Calculated properties

Crystal, Space group, System, Method, Remark, Result
δ-WN, P-6m2, -, revPBE, -, density of states within about 0.2 eV of the Fermi level 0.509 states/eV per atom; mean Fermi velocity 7.110 10⁵ m/s
NbPI, P3m1, -, MS2, -, density of states within about 0.2 eV of the Fermi level 0.944 states/eV per atom; mean Fermi velocity 3.088 10⁵ m/s
AgGaSeTe, -, two-dimensional structure, DFT-PBEsol, -, density of states within about 0.2 eV of the Fermi level 0.923 states/eV per atom
orthorhombic Sr-Pb compound SrPb, No. 63, -, WC, -, density of states within about 0.2 eV of the Fermi level 0.438 states/eV per atom; mean Fermi velocity 4.506 10⁵ m/s
AgInSb2, P-6m2, -, DFT-r2SCAN, doubtful, density of states within about 0.2 eV of the Fermi level 0.483 states/eV per atom
aluminum antimonide AlSb, -, "two-dimensional structure, +1.5% in-plane uniaxial strain perpendicular to the shortest lattice vector", MS2, -, "density of states within about 0.2 eV of the Fermi level 0.486 states/eV per atom; uniaxial stress, positive in tension 0.035 N/m"
hexagonal MnGa2SiO6, No. 187, under 3 GPa pressure, DFT-PBEsol, -, density of states within about 0.2 eV of the Fermi level 0.187 states/eV per atom; spin polarisation near the Fermi level -0.76 %; largest spin moment on one atom 3.756 μB
tetragonal La-Pt-Pd compound La2Pt3Pd3, No. 115, under biaxial strain of +2% in the (100) plane, DFT (LDA), doubtful, density of states within about 0.2 eV of the Fermi level 0.465 states/eV per atom